Calculated properties

DD-PBE0 run on one N atom replacing one O atom in amorphous In-Ga-Zn oxide (In:Ga:Zn atomic ratio 1:1:2), O site originally coordinated by two Zn (1.97, 2.07 Å) and two In (2.13, 2.29 Å), Fermi level at the CBM, relative to ½N₂ and ½O₂ (remark: a learned potential made the glass; not checked against measurements, and a related check on crystals missed; a single hole may be bound too weakly; one site in one model) finished: defect formation energy E^f[X^q] for q = 0 = 4.89 eV
RPBE-D3//r²SCAN+rVV10 run on O₂ on beta-Si₃N₄ (0001) having 6.0 OH/nm² plus 6.0 NH/nm², molecular adsorption, coverage 0.67 nm⁻² (remark: not checked against measurements; the surface is metastable, as it has a lower form) finished: electronic adsorption energy ΔE_ads, exothermic negative = -0.10 eV
PBEsol on HSE06 geometries run on Si, Ti_Si, charge -1, spin 1/2, about D2d symmetry, nucleus: Si with 4 Si at 2.35 to 2.36 Å, 5.95 Å from the atom with the most spin, mean of 4 alike (remark: sensitive to the k-mesh) finished: spin density integrated over the atom's Voronoi cell = 0.002 electrons
r2SCAN meta-GGA run on near-interface oxygen vacancy in a-ZrO₂/a-SiO₂, site in the amorphous SiO₂ film, 3.1 Å off interface 1, CN = 2 (Si), electron chemical potential at the a-ZrO₂ VBM, with respect to O₂ molecules (remark: one site in one model; not checked against measurements) finished: E^f (q = +2) = 2.11 eV, E^f (q = +1) = 4.55 eV, E^f (q = 0) = 6.18 eV
harmonic transition-state theory on optB88-vdW//rev-vdW-DF2 run on BHN(C(CH₃)(NCH₃))(CH₃)* + H* formation from BH₂N(C(CH₃)(NCH₃))(CH₃)* on a (111)-oriented Ni surface (remark: the same calculation in rev-vdW-DF2 missed its lab check on barriers) finished: log10 of the forward rate constant in s⁻¹ at 200 °C = 11.9, log10 of the forward rate constant in s⁻¹ at 300 °C = 12.2, log10 of the forward rate constant in s⁻¹ at 400 °C = 12.5, log10 of the reverse rate coefficient in s⁻¹ per surface site at 300 °C, for unit coverages of the reacting species = 10.2, reactive sticking coefficient at 300 °C (log10) = 0.0
HSE06 on r²SCAN geometries run on Ga₂O₃ with an amorphous structure, O atom (bonded to 3 Ga; 2.99 Å from the defect) at an O vacancy holding one H (charge +1; as H on metal; the missing O was bonded to 3 Ga; nearest metals Ga at 1.8 Å, Ga at 1.8 Å, Ga at 2.6 Å, Ga at 3.1 Å and Ga at 3.4 Å) (remark: such values missed their lab check; a learned potential made the glass) finished: nuclear quadrupole coupling constant C_Q of ¹⁷O = 5.82 MHz
rev-vdW-DF2 run on Al(EtCp)Cl2 adsorbed on Al-terminated RuAl(100) (remark: this method missed its lab check on binding energies) finished: Gibbs adsorption energy within the harmonic approximation at 200 °C and 10 Pa = -1.07 eV, Gibbs adsorption energy within the harmonic approximation at 300 °C and 10 Pa = -0.77 eV, Gibbs adsorption energy within the harmonic approximation at 400 °C and 10 Pa = -0.47 eV
B3LYP-D4/C-PCM run on second intermediate in the aqueous cleavage of the Si-Si bond of Si(SiH3)2(OH)-SiH3 (a cluster model of silicon) by HF2⁻, 4 further explicit waters, etchant at 1 mol/L, associative path; at this point: with the bond broken and a new group on the center finished: Si–Si_LG distance (LG: leaving group) = 3.984 angstrom, Si–F bond distance (new bond) = 1.653 angstrom, angle between the newly bound group and the leaving group at the reaction center = 178 degrees
r²SCAN+rVV10 run on wurtzite AlN with 8.33% Zn and 8.33% Ge on the cation sublattice, σ = 0, single SQS configuration, Al₄₀Zn₄Ge₄N₄₈ finished: effective coordination number of Al = 3.9, mean bond length around Al = 1.886 angstrom, effective coordination number of Zn = 4.0, mean bond length around Zn = 2.017 angstrom, effective coordination number of Ge = 4.0, mean bond length around Ge = 1.877 angstrom
r2SCAN meta-GGA run on amorphous In-Ga oxide (In:Ga = 1:1), O atom (bonded to 1 In and 2 Ga; 3.42 Å from the defect) at an O vacancy (charge 0; the missing O was bonded to 4 In; nearest metals In at 1.7 Å, In at 2.1 Å, In at 2.5 Å, In at 2.6 Å and Ga at 3.8 Å) (remark: not checked against measurements; a learned potential made the glass; includes a lasting rearrangement of the glass; with the core hole its sign may differ) finished: initial-state oxygen 1s core-electron binding energy minus its mean value in the film without defects = 0.05 eV, O 1s binding energy shift without final-state effects, relative to the same atom in the absence of the defect = -0.34 eV
r²SCAN+rVV10 run on SiCl4 adsorbed on bare cubic TaN(100), distorted, coverage 0.65 per nm², intact (remark: partly dissociated, with a bond stretched by over 18%; the thin slab distorts; the surface is metastable, as it has a lower form; at best metastable, as a reacted form is lower in r2SCAN+rVV10) finished: Q_Bader(adsorbate), net = -1.27 e, Δφ upon adsorption = 0.73 eV
ωB97M-V//PBE0-D3(BJ) run on gas-phase reaction InMe2(OMe) → InHMe2 + HCHO (remark: not checked against measurements) finished: ΔH_rxn at 298 K = 125.1 kJ mol⁻¹, free energy change ΔG for the reaction at 298 K, 1 bar = 81 kJ mol⁻¹, free energy change ΔG for the reaction at 500 K, 1 bar = 49 kJ mol⁻¹, free energy change ΔG for the reaction at 700 K, 1 bar = 17 kJ mol⁻¹
DFT (PBEsol) run on rutile TiO₂ supercell (16 formula units) containing 1 oxygen vacancy and 2 Al substituting for Ti, lowest-energy configuration found, (101) film under +1% biaxial strain, space group P1, ideal rutile axes (remark: the same calculation in PBEsol on the r2SCAN+rVV10 structure missed its lab check; the rutile cell can't hold a distortion that may lower it; for one orientation of the dopants) finished: ε_∞,aa = 6.06, ε^∞_bb = 6.08, high-frequency relative permittivity parallel to the c axis = 7.45
LAK run on La7Ir3 in P63mc, r2SCAN structure finished: v_F (Fermi-surface average) = 2.28 ×10⁵ m/s
transition-state theory on optB88-vdW//r²SCAN+rVV10 run on a-SiO₂ (4.1 OH/nm²), reaction [C2H2N3]* + HfCp(NMe2)3 → NMe2* + [C2H2N3]Hf(C5H5)(NMe2)2 (HfCp(NMe2)3 = (cyclopentadienyl)tris(dimethylamido)hafnium) at a full inhibitor layer of 1,2,4-triazole (bound by triazole + OH* → C2H2N3* + H2O; 3.4 per nm²), cell footprint 1.45 nm², gas pressure set to 10 Pa (remark: not checked against measurements; a higher saddle may lie on the way; an unconfirmed saddle; one patch of a glass that a learned potential made; the by-product is still bonded; the slab has a lower form; with estimated vibrations) finished: log10(k_−1/s⁻¹) for the reverse step at 250 °C = 8.5
transition-state theory with Eckart tunneling on CCSD(T)//ωB97X-D3(BJ) run on gas-phase reaction of Ni(CO)₃ with H₂ giving the oxidative-addition product NiH₂(CO)₃ (remark: the same calculation in ωB97M-V missed its lab check on rates; a large T1 diagnostic; may be far slower at low pressure; its basis overbinds saddles with such heavy atoms, so the barrier is probably too low) finished: log10 k at 100 °C (high-pressure limit, k in cm³ molecule⁻¹ s⁻¹) = -31.2, log10 k at 200 °C (high-pressure limit, k in cm³ molecule⁻¹ s⁻¹) = -27.1, log10 k at 300 °C (high-pressure limit, k in cm³ molecule⁻¹ s⁻¹) = -24.4, log10 k at 400 °C (high-pressure limit, k in cm³ molecule⁻¹ s⁻¹) = -22.4
ωB97M(2)//PBE0-D3(BJ) run on gas-phase reaction Si2Cl6 + NH3 → SiCl3(NH2) + SiHCl3 (remark: not checked against measurements; the barrier from the reactants' complex may be much higher) finished: Δ‡H (one step, 298 K, from separated reactants) = 131.8 kJ mol⁻¹
DFT-LDA run on RP-structured Ca₂HfO₄, stress-free, space group Pbca, the ideal Ruddlesden-Popper cell's axes a ≤ b, single domain at 0 K and fixed strain (remark: not checked against measurements) finished: dielectric constant along b between fields of ±1 MV/cm = 19.6, induced polarisation along the b axis at 1 MV/cm = 1.65 μC cm⁻², energy stored per unit volume in a 1 MV/cm field parallel to b = 0.82 J/cm³
optB88-vdW//r²SCAN+rVV10 run on clean (0001) surface of ruthenium, RuO4 adsorbed on a full inhibitor layer of HCOOH (bound by HCOOH → CHO2* + ½ H2; 7.6 per nm²), less one molecule per cell,, surface cell area 1.57 nm² (remark: not checked against measurements; the inhibitors move aside, over an unknown barrier) finished: molecular adsorption energy (negative if bound) = -2.23 eV
PBE0-D3(BJ) on r²SCAN+rVV10 geometries run on amorphous Si4O5N2, reaction Si-O + H2O → Si-OH + H-O of one molecule with one Si-O bond, at one 1.61 Å bond picked as typical, with the attacked Si bonded to 3 O and 1 N, and the leaving O to 2 Si at an angle of 149° to the bond (remark: a learned potential made the glass) finished: calculated E_g (Γ point, unreacted cell without the molecule) = 6.73 eV, calculated zone-center band gap of the supercell with the intact molecule next to the reaction site = 6.76 eV, calculated E_LUMO − E_HOMO at Γ for the TS cell = 6.37 eV, calculated Γ–Γ gap of the periodic cell in the product configuration = 6.62 eV
rev-vdW-DF2//r²SCAN+rVV10 run on bare Ge(001)-2×1 surface, reaction N (adatom) + Ge (top layer) → N (top layer) + Ge (adatom) (incorporation of an adatom), 2.56 nm² supercell (remark: not checked against measurements; includes a rearrangement of the surface) finished: incorporation energy (negative if favourable) = -0.08 eV
RPBE//rev-vdW-DF2 run on SiOCH(CH2N(CH3)2)(CH3) adsorbed on Ni/Si-terminated NiSi(010) (axes b < a < c) (remark: the same calculation in rev-vdW-DF2 missed its lab check) finished: formation energy relative to CH₄(g), NH₃(g), H₂O(g), SiH₄(g) and H₂(g) = 4.83 eV
LAK + Boltzmann transport with a constant relaxation time run on Cu₂Mo₃Se₄ in P1̄, r2SCAN-optimized geometry with lattice parameters a < b < c (remark: the same calculation in r2SCAN missed its lab check on Hall coefficients for a constant mean free path; the mean Hall coefficient's sign depends on the scattering that is assumed; so anisotropic that a polycrystal's value can lie far from the mean) finished: orientation-averaged normal Hall coefficient at 295 K (low field, negative for n-type conduction) = -18.2 ×10⁻¹⁰ m³/C
LC-ωPBE-D3(BJ)/SMD//B3LYP-D4 run on the aqueous cleavage of the Ge-Ge bond of Ge(GeH3)(OH)2-GeH3 (a cluster model of germanium) by water (helped by F⁻), 3 further explicit waters, etchant at 1 mol/L, direct path with no adduct (remark: this method missed its lab check; the change with temperature is unreliable; ωB97M-V's barriers for Ge and SiGe are far above those from measured etch rates) finished: log10 of the per-bond transition state theory rate in s⁻¹ at 80 °C in 1 M etchant = -8.3
ωB97X-D3(BJ) run on gas-phase silyl-transfer TS leading from the reactants HfF₄ and Si₂H₆ to the products Hf(SiH₃)F₃ and SiH₃F, on the S = 0 spin surface finished: imaginary frequency ν‡ (absolute value) = 238 cm^-1, additional inter-reactant Hf–Si bond distance = 2.87 angstrom, Mayer bond order (MBO) of the additional Hf–Si bond linking the reactants = 0.25, overall charge on the first reactant's atoms by Hirshfeld (stockholder) partitioning = -0.12 e
ωB97M-V//ωB97X-D3(BJ) run on gaseous V(NEtMe)3, name: tris(ethylmethylamido)vanadium (remark: the singlet is spin-contaminated, so the true gap is probably about twice this) finished: ΔE(triplet → singlet) excluding zero-point energy = 0.46 eV
r²SCAN on r²SCAN+rVV10 geometries run on a free-standing (100) film of 3 cation layers cut from antipolar orthorhombic (Pbca) Hf0.5Zr0.5O2, indexed on a 10.0 × 5.2 × 5.1 Å cell, Hf and Zr in alternate planes, bare (remark: not checked against measurements; it may have no barrier to the lower form; only metastable) finished: γ_surf (mean of both faces) = 2.3 J m⁻², energy difference E − E_m (m: bulk monoclinic P21/c phase) = 1285.3 meV per cation, absolute vacuum-level difference between the two surfaces = 0.22 eV
HSE06 on r²SCAN geometries run on amorphous Ga-Zn oxide (Ga:Zn = 1:2), O atom (neighbours Ga at 1.86 Å (which has 4 O), Ga at 1.88 Å (4 O), Zn at 2.02 Å (4 O); 3.78 Å from the defect) at an O vacancy (charge 0; the missing O was bonded to 1 Ga and 2 Zn; nearest metals Zn at 1.4 Å, Ga at 1.5 Å, Zn at 2.2 Å, Ga at 3.2 Å and Ga at 3.5 Å) (remark: such values missed their lab check; a learned potential made the glass; the sign means little, as η is near 1) finished: nuclear quadrupole coupling constant C_Q of ¹⁷O = -4.49 MHz, asymmetry parameter η of the electric field gradient tensor = 0.97
r2SCAN meta-GGA run on Si-site C at the Σ11 symmetric tilt grain boundary with (113) boundary plane and [11̄0] tilt axis in fluorite NiSi₂, Si-site substitution at the loosest site, GB area per solute 0.72 nm² (remark: not checked against measurements; the solute relaxes over 1 Å off that site) finished: solute segregation energy, referenced to a substitutional site in bulk NiSi₂ (negative values favour segregation) = -1.91 eV
r²SCAN+rVV10 run on ferroelectric orthorhombic (Pca2_1) Hf₀.₅Zr₀.₅O₂(001) sandwiched between short-circuited Co-terminated CoSi₂(001) electrodes, 8 cation planes thick, ordered alloy, fluorite-type CoSi2 strained to fit the film, abrupt single-domain model, polarization counted from cubic fluorite, polarized from bottom to top, with one O moved from the film's outermost layer into the electrode at the bottom interface, one per 53 Å², neutral cell, planes counted from the interface that the polarization points away from (remark: not checked against measurements; the electrode is strained by up to 5.1%) finished: defect-induced band-edge shift in cation plane 7 (referenced to E_F) = -0.04 eV, defect-induced band-edge shift in cation plane 8 (referenced to E_F) = -0.01 eV
a collision-limit estimate on CCSD(T)//PBE0-D3(BJ) run on the gas-phase reaction TaCl4(NiPr2) → TaCl4 + NiPr2 (remark: not checked against measurements) finished: upper bound on log10(k∞/s⁻¹) at 200 °C = -15.0, upper bound on log10(k∞/s⁻¹) at 300 °C = -8.9, upper bound on log10(k∞/s⁻¹) at 400 °C = -4.6
RPBE run on the Σ3 (112) twin boundary in B20 CoSi (remark: not checked against measurements) finished: work of separation = 3.18 J m⁻²